1. L10 manganese aluminum, -2.4% biaxial strain in the (110) plane, other dimensions held: SCAN N(E) within ~0.2 eV of EF 0.475 states/eV per atom, mean magnitude of the group velocity on the Fermi surface 5.424 10⁵ m/s, DOS spin polarization near EF -44.82 %, largest local magnetic moment (spin contribution) 2.621 Bohr magnetons, strain energy Es 11.81 meV atom⁻¹, average in-plane stress (tensile positive) -7.091 GPa; vs measured: unstrained MnAl (τ, P4/mmm): ordered moment 1.94 μB (for Mn)
2. lithium metazirconate (Li2ZrO3) in Cmmm: SCAN+rVV10 atomic volume 10.6 Å3/atom
3. InAuPdTi in F-43m: HISS+SOC atomic volume 16.9 Å3/atom
4. PbSnSr4O8 in C2/m, on the lattice of Sr4TiSnO8: DFT-r2SCAN εs 16.7
5. GaMo2C MAX phase in P63/mmc: DFT-r2SCAN N(E) within ~0.2 eV of EF 0.535 states/eV per atom
6. Zn3Sr2Ge in R-3m: HISS calculated energy gap 0.00 eV
7. TiZrMoSi6 in P2: DFT-PBEsol K0 167 GPa
8. ScGa2N3 in Imm2: MS2 calculated energy gap 2.43 eV